Calculated properties

## gaseous Mg(SMe)2, name: bis(methanethiolato)magnesium
G0W0@ωB97X-D3(BJ)//ωB97X-D3(BJ) results
remark: not checked against measurements
binding energy of occupied level 2 (counted from the highest, with levels of like energy grouped): 9.5 eV
binding energy of occupied level 3 (counted from the highest, with levels of like energy grouped): 10.3 eV
binding energy of occupied level 4 (counted from the highest, with levels of like energy grouped): 12.5 eV
binding energy of occupied level 5 (counted from the highest, with levels of like energy grouped): 15.0 eV
binding energy of occupied level 6 (counted from the highest, with levels of like energy grouped): 19.7 eV
binding energy of occupied level 7 (counted from the highest, with levels of like energy grouped): 23.8 eV

## gaseous SnMe3(SMe), name: (methanethiolato)trimethyltin
G0W0@ωB97X-D3(BJ)//ωB97X-D3(BJ) results
remark: not checked against measurements
binding energy of occupied level 2 (counted from the highest, with levels of like energy grouped): 9.8 eV
binding energy of occupied level 3 (counted from the highest, with levels of like energy grouped): 10.4 eV
binding energy of occupied level 4 (counted from the highest, with levels of like energy grouped): 12.3 eV
binding energy of occupied level 5 (counted from the highest, with levels of like energy grouped): 14.0 eV
binding energy of occupied level 6 (counted from the highest, with levels of like energy grouped): 14.3 eV
binding energy of occupied level 7 (counted from the highest, with levels of like energy grouped): 14.7 eV

## gaseous GaF3, name: gallium trifluoride
G0W0@ωB97X-D3(BJ)//ωB97X-D3(BJ) results
remark: not checked against measurements
binding energy of occupied level 2 (counted from the highest, with levels of like energy grouped): 15.4 eV
binding energy of occupied level 3 (counted from the highest, with levels of like energy grouped): 16.1 eV
binding energy of occupied level 4 (counted from the highest, with levels of like energy grouped): 16.6 eV
binding energy of occupied level 5 (counted from the highest, with levels of like energy grouped): 18.3 eV
binding energy of occupied level 6 (counted from the highest, with levels of like energy grouped): 29.3 eV
binding energy of occupied level 7 (counted from the highest, with levels of like energy grouped): 36.9 eV

## gaseous TeH(iPr), name: hydrido(isopropyl)tellurium
G0W0@ωB97X-D3(BJ)//ωB97X-D3(BJ) results
remark: not checked against measurements
binding energy of occupied level 2 (counted from the highest, with levels of like energy grouped): 10.2 eV
binding energy of occupied level 3 (counted from the highest, with levels of like energy grouped): 11.9 eV
binding energy of occupied level 4 (counted from the highest, with levels of like energy grouped): 12.7 eV
binding energy of occupied level 5 (counted from the highest, with levels of like energy grouped): 12.7 eV
binding energy of occupied level 6 (counted from the highest, with levels of like energy grouped): 14.1 eV
binding energy of occupied level 7 (counted from the highest, with levels of like energy grouped): 14.6 eV

## gaseous GaMe2(SiMe3), name: dimethyl(trimethylsilyl)gallium
G0W0@ωB97X-D3(BJ)//ωB97X-D3(BJ) results
remark: not checked against measurements
binding energy of occupied level 2 (counted from the highest, with levels of like energy grouped): 9.6 eV
binding energy of occupied level 3 (counted from the highest, with levels of like energy grouped): 10.8 eV
binding energy of occupied level 4 (counted from the highest, with levels of like energy grouped): 13.2 eV
binding energy of occupied level 5 (counted from the highest, with levels of like energy grouped): 13.5 eV
binding energy of occupied level 6 (counted from the highest, with levels of like energy grouped): 13.8 eV
binding energy of occupied level 7 (counted from the highest, with levels of like energy grouped): 14.2 eV

## gaseous GaMe2(acac), name: (acetylacetonato)dimethylgallium
G0W0@ωB97X-D3(BJ)//ωB97X-D3(BJ) results
remark: not checked against measurements
binding energy of occupied level 2 (counted from the highest, with levels of like energy grouped): 9.8 eV
binding energy of occupied level 3 (counted from the highest, with levels of like energy grouped): 10.3 eV
binding energy of occupied level 4 (counted from the highest, with levels of like energy grouped): 10.8 eV
binding energy of occupied level 5 (counted from the highest, with levels of like energy grouped): 12.4 eV
binding energy of occupied level 6 (counted from the highest, with levels of like energy grouped): 12.7 eV
binding energy of occupied level 7 (counted from the highest, with levels of like energy grouped): 13.3 eV

## gaseous InCl2(SMe), name: dichloro(methanethiolato)indium
G0W0@ωB97X-D3(BJ)//ωB97X-D3(BJ) results
remark: not checked against measurements
binding energy of occupied level 2 (counted from the highest, with levels of like energy grouped): 10.8 eV
binding energy of occupied level 3 (counted from the highest, with levels of like energy grouped): 11.7 eV
binding energy of occupied level 4 (counted from the highest, with levels of like energy grouped): 12.1 eV
binding energy of occupied level 5 (counted from the highest, with levels of like energy grouped): 12.6 eV
binding energy of occupied level 6 (counted from the highest, with levels of like energy grouped): 13.3 eV
binding energy of occupied level 7 (counted from the highest, with levels of like energy grouped): 14.7 eV

## gaseous SnCl2(C2H4), name: dichloro(ethylene)tin
G0W0@ωB97X-D3(BJ)//ωB97X-D3(BJ) results
remark: not checked against measurements
binding energy of occupied level 2 (counted from the highest, with levels of like energy grouped): 11.0 eV
binding energy of occupied level 3 (counted from the highest, with levels of like energy grouped): 11.2 eV
binding energy of occupied level 4 (counted from the highest, with levels of like energy grouped): 11.8 eV
binding energy of occupied level 5 (counted from the highest, with levels of like energy grouped): 12.3 eV
binding energy of occupied level 6 (counted from the highest, with levels of like energy grouped): 12.4 eV
binding energy of occupied level 7 (counted from the highest, with levels of like energy grouped): 14.0 eV